Computed values

capture of a free electron by vapor-phase Cr(CO)4(NH3) with dissociation to Cr(CO)3(NH3)⁻ + CO / B2GP-PLYP-D3(BJ)//ωB97X-D3(BJ) (remark: not checked against measurements; the double hybrid and the other functionals disagree; spin-contaminated) / thermochemical threshold at 0 K: 2.30 eV
gas-phase dissociative ionization e⁻ + Hf(EtCp)(NMe2)3 → Hf(EtCp)(NMe2)2 + NMe2⁺ (rearranged) + 2 e⁻ / r2SCAN-D4//ωB97X-D3(BJ) (remark: not checked against measurements) / thermochemical threshold at 0 K: 9.61 eV
the gas-phase ion-pair formation e⁻ + Te(tBu)Cl → Te(tBu)⁺ + Cl⁻ + e⁻ / r2SCAN-D4//ωB97X-D3(BJ) (remark: not checked against measurements) / thermochemical threshold at 0 K: 7.04 eV
gas-phase dissociative ionization e⁻ + MoCl4(thf)2 → MoCl3(thf)2 + Cl⁺ + 2 e⁻, thf: tetrahydrofuran / B2GP-PLYP-D3(BJ)//ωB97X-D3(BJ) (remark: not checked against measurements) / thermochemical threshold at 0 K: 15.92 eV
the gas-phase dissociative electron attachment e⁻ + SbH2(NHtBu) → SbH2⁻ + NHtBu / B2GP-PLYP-D3(BJ)//ωB97X-D3(BJ) (remark: not checked against measurements) / thermochemical threshold at 0 K: 1.10 eV
gas-phase ion-pair formation e⁻ + S(OiPr)2 → S(OiPr)⁻ + OiPr⁺ (rearranged) + e⁻ / r2SCAN-D4//ωB97X-D3(BJ) (remark: not checked against measurements) / thermochemical threshold at 0 K: 6.72 eV
the gas-phase dissociative ionization e⁻ + CoCl2(thf) → CoCl(thf) + Cl⁺ + 2 e⁻, thf: tetrahydrofuran / PBE0-D3(BJ)//ωB97X-D3(BJ) (remark: not checked against measurements) / thermochemical threshold at 0 K: 16.87 eV
gas-phase dissociative ionization e⁻ + BMe2(CH2SiMe3) → BMe2⁺ + CH2SiMe3 + 2 e⁻ / PBE0-D3(BJ)//ωB97X-D3(BJ) (remark: not checked against measurements) / thermochemical threshold at 0 K: 10.45 eV
gas-phase dissociative ionization e⁻ + Zr(OMe)4(NCMe) → Zr(OMe)3(NCMe) + OCH3⁺ (rearranged) + 2 e⁻, NCMe: acetonitrile / PBE0-D3(BJ)//ωB97X-D3(BJ) (remark: not checked against measurements) / thermochemical threshold at 0 K: 11.20 eV
the gas-phase dissociative ionization e⁻ + AlCl3(thf) → AlCl2(thf) + Cl⁺ + 2 e⁻, thf: tetrahydrofuran / CCSD(T)//ωB97X-D3(BJ) (remark: not checked against measurements) / thermochemical threshold at 0 K: 18.29 eV
gas-phase dissociative ionization e⁻ + ZrCl2(NMe2) → ZrCl2 + NMe2⁺ (rearranged) + 2 e⁻ / r2SCAN-D4//ωB97X-D3(BJ) (remark: not checked against measurements) / thermochemical threshold at 0 K: 9.95 eV
gas-phase dissociative ionization e⁻ + YPhCl2 → YCl2 + Ph⁺ + 2 e⁻ / CCSD(T)//ωB97X-D3(BJ) (remark: not checked against measurements) / thermochemical threshold at 0 K: 11.76 eV
the gas-phase ion-pair formation e⁻ + Te(NH2)(OtBu) → Te(OtBu)⁺ + NH2⁻ + e⁻ / PBE0-D3(BJ)//ωB97X-D3(BJ) (remark: not checked against measurements) / thermochemical threshold at 0 K: 9.69 eV
gas-phase dissociative electron attachment e⁻ + Hf(SiH3)(NMe2)3 → Hf(SiH3)(NMe2)2⁻ + NMe2 / B2GP-PLYP-D3(BJ)//ωB97X-D3(BJ) (remark: not checked against measurements; a ground state's spin is unsure) / thermochemical threshold at 0 K: 4.19 eV
gas-phase dissociative electron attachment e⁻ + ScCp2H → ScCpH + Cp⁻ / PBE0-D3(BJ)//ωB97X-D3(BJ) (remark: not checked against measurements) / thermochemical threshold at 0 K: 2.61 eV
the gas-phase dissociative ionization e⁻ + BMe2(hfac) → BMe(hfac)⁺ + CH3 + 2 e⁻, hfac: hexafluoroacetylacetonato / ωB97M-V//ωB97X-D3(BJ) (remark: not checked against measurements) / thermochemical threshold at 0 K: 9.25 eV
gas-phase dissociative ionization e⁻ + Ta(NMe2) → Ta + NMe2⁺ (rearranged) + 2 e⁻ / B2GP-PLYP-D3(BJ)//ωB97X-D3(BJ) (remark: not checked against measurements; spin-contaminated; an atom's spin-orbit lowering may be too small) / thermochemical threshold at 0 K: 9.34 eV
gas-phase dissociative ionization e⁻ + NbCl5(OMe2) → NbCl4(OMe2) + Cl⁺ + 2 e⁻ / r2SCAN-D4//ωB97X-D3(BJ) (remark: not checked against measurements) / thermochemical threshold at 0 K: 16.12 eV
the gas-phase dissociative ionization e⁻ + GeMe3(NHMe) → GeMe2(NHMe) + CH3⁺ + 2 e⁻ / CCSD(T)//ωB97X-D3(BJ) (remark: not checked against measurements) / thermochemical threshold at 0 K: 13.16 eV
gas-phase dissociative electron attachment e⁻ + NbEtF4 → NbF4⁻ + C2H5 / CCSD(T)//ωB97X-D3(BJ) (remark: not checked against measurements) / thermochemical threshold at 0 K: 0.55 eV
gas-phase ion-pair formation e⁻ + LaCl3(PMe3) → LaCl2(PMe3)⁺ + Cl⁻ + e⁻ / PBE0-D3(BJ)//ωB97X-D3(BJ) (remark: not checked against measurements) / thermochemical threshold at 0 K: 6.93 eV
gas-phase ion-pair formation e⁻ + TaCl2(NMe2) → TaCl2⁻ + NMe2⁺ (rearranged) + e⁻ / ωB97M-V//ωB97X-D3(BJ) (remark: not checked against measurements; a ground state's spin is unsure; spin-contaminated) / thermochemical threshold at 0 K: 8.16 eV
dissociative electron attachment to gas-phase Pd(O2CH)2 yielding rearranged Pd(O2CH)⁻ and O2CH / CCSD(T)//ωB97X-D3(BJ) (remark: not checked against measurements) / thermochemical threshold at 0 K: 2.11 eV
gas-phase ion-pair formation e⁻ + La(NH2)(OEt)2 → La(OEt)2⁺ + NH2⁻ + e⁻ / r2SCAN-D4//ωB97X-D3(BJ) (remark: not checked against measurements) / thermochemical threshold at 0 K: 7.83 eV